Compound; Symmetry; Case; Method; Adsorption energy of whole N2 in RPBE [eV]
ZrMoP (11-21) surface; P-62m, No. 189; -; RPBE; -1.33
TbRuSi (001) surface; P4/nmm, No. 129; -; RPBE; -0.30
LaAgSi; I41md; (112) surface; RPBE; -0.26
Li2Ba3P2 (0001) surface; R-3m, No. 166; -; RPBE; -0.51
DyNi2Ge2 (103) surface; I4/mmm, No. 139; -; RPBE; -0.20
W7B2; Cmmm; (010) surface; RPBE; -0.32
LuScCo2Ni2 (101) surface; Imm2, No. 44; -; RPBE; -0.94
ThCoSn (210) surface; Pnma, No. 62; -; RPBE; -0.50
LaCuSi (112) surface; I4_1md, No. 109; -; RPBE; -0.13
TbNiC2 (111) surface; Amm2, No. 38; -; RPBE; -0.46
CeNiGa2 (131) surface; Cmcm, No. 63; -; RPBE; -0.30
YNiGa (101) surface; Pnma, No. 62; -; RPBE; -0.62
ErOsSi; Pnma; (101) surface; RPBE; -0.90
TbNiAl2 (010) surface; Cmcm, No. 63; -; RPBE; -0.70
CeNiGa (101) surface; Pnma, No. 62; -; RPBE; -0.67
ThOsSi (101) surface; Pnma, No. 62; -; RPBE; -0.52
TiMoRu2As2; P21/m; (010) surface; RPBE; -1.45